Simulation summary

Crystal & System & Functional & Remark & Result \\
\hline
N penetration TS at ZrSi₂(021) (Si-terminated) & axes c < a < b, the most weakly bound atom of an adsorbed layer of 4.9 N atoms/nm² (3 per cell), with the others left on the surface, between its most stable site on the surface and that up to 2.58 Å deep & rev-vdW-DF2 & the highest saddle may be that of a move along the surface & lower of the two N vibrational frequencies perpendicular to the path (host atoms fixed) 453 cm^-1; higher frequency of the two N modes orthogonal to the reaction coordinate in a rigid host 570 cm^-1 \\
N penetration TS at Al₃Ta(110) (Al-terminated) & Γ_N = 4.3 nm⁻² (3 atoms per cell), only the most weakly bound adatom displaced, between the most stable site 0–2.15 Å deep and the most stable site 2.15–5 Å deep & rev-vdW-DF2 & - & lower of the two N vibrational frequencies perpendicular to the path (host atoms fixed) 597 cm^-1; higher frequency of the two N modes orthogonal to the reaction coordinate in a rigid host 617 cm^-1 \\
an extra N atom in amorphous W36Si14N50 & in one cell, at the most stable site, with nearby atoms Si 1.77, W 2.09, W 2.29, W 2.32 Å away & r2SCAN & a learned potential made the glass & vibrational frequency ν_min of N (lowest of 3 modes, fixed host) 426 cm^-1; intermediate of the three vibrational eigenfrequencies of the N atom in a static host 475 cm^-1; highest of the three normal-mode frequencies of nitrogen in a rigid host 709 cm^-1 \\
interstitial N in the subsurface of Al/Ru-terminated RuAl(110) & N areal density 1.3 nm⁻², energetically preferred site between 2.15 and 4.3 Å deep & rev-vdW-DF2 & - & vibrational wavenumber of N in the frozen host (lowest of its three modes) 488 cm^-1; N vib. freq. (fixed host, 2nd highest of 3 modes) 491 cm^-1; highest of the three N normal-mode frequencies in a rigid host 708 cm^-1 \\
interstitial nitrogen beneath the stepped Ir(211) surface & most favorable subsurface site in the top 2.15 Å for the most weakly adsorbed atom at a coverage of 9.6 N atoms per nm² (7 per supercell), the rest left on the surface & rev-vdW-DF2 & - & vibrational wavenumber of N in the frozen host (lowest of its three modes) 577 cm^-1; N vib. freq. (fixed host, 2nd highest of 3 modes) 635 cm^-1; highest of the three N normal-mode frequencies in a rigid host 727 cm^-1 \\
subsurface interstitial N under the Sc-terminated ScSi(010) surface & axes c < a < b, the most weakly bound atom of an adsorbed layer of 5.2 N atoms/nm² (3 per cell), with the others left on the surface, most stable site up to 2.15 Å deep & rev-vdW-DF2 & - & vibrational wavenumber of N in the frozen host (lowest of its three modes) 355 cm^-1; N vib. freq. (fixed host, 2nd highest of 3 modes) 481 cm^-1; highest of the three N normal-mode frequencies in a rigid host 749 cm^-1 \\